Task: estimate the HSE06+D3(BJ) result for C18H10I2O2S2 (#14).
Answer: atomic volume 13 A^3/atom

Task: estimate the r²SCAN result for ordered Cs0.75Na0.25Te (#71) ([001] axis strained uniaxially by -0.8%).
Answer: energy relative to the unstrained structure 0.235 meV atom⁻¹ and uniaxial stress (+ tensile, − compressive) -0.176 GPa

Task: estimate the PET-OMAD-S (machine-learned potential) result for B11 TiAg ([110] axis strained uniaxially by -0.8%).
Answer: energy relative to the unstrained structure 0.064 meV atom⁻¹ and uniaxial stress (+ tensile, − compressive) -0.159 GPa

Q: What does GGA-PBEsol give for Ti2SiGeO8 (Pmma)?
A: The atomic volume is 10 A^3/atom.